Simulation summary

HSE06 on r2SCAN+rVV10 geometries run on a free-standing (001) film of 6 cation layers cut from tetragonal (P42/nmc) Hf0.5Zr0.5O2, indexed on a 3.6 × 3.6 × 5.2 Å cell, Hf and Zr in alternate planes, with 1 × (3 O replaced by 2 N) on each face per 26 Å² cell (remark: not checked against measurements; the film left that phase as it relaxed, and what it became depends on the search; the bare film is only metastable) finished: ΔE per 3 O → 2 N substitution (vs. bare film, NH3 in, H2O out, negative if favorable) = 4.731 eV
PBEsol on r2SCAN+rVV10 geometries run on a free-standing (100) film of 6 cation layers cut from polar orthorhombic (Pca21) HfO2, polar axis c, with 1 × (O replaced by 2 F) on each face per 25 Å² cell (remark: not checked against measurements; the bare film is only metastable) finished: surface reaction energy for HF on the bare film, per O swapped for 2 F with H2O eliminated (negative if downhill) = -2.465 eV
one-shot HSE06 on r2SCAN+rVV10 orbitals and geometries run on free-standing ZrO2 slab (parent phase: tetragonal P42/nmc, orientation: (001), cation layers: 6), each surface loses 2 O per 26 Å² cell and gains 2 F per O lost, hkl referred to a 3.6 × 3.6 × 5.2 Å cell (remark: not checked against measurements; the bare film is only metastable; it may have no barrier to the lower form; only metastable) finished: surface reaction energy for HF on the bare film, per O swapped for 2 F with H2O eliminated (negative if downhill) = -1.700 eV, ionization energy shift with respect to the bare film (referenced to the bulk band edge, average of both faces) = 0.60 eV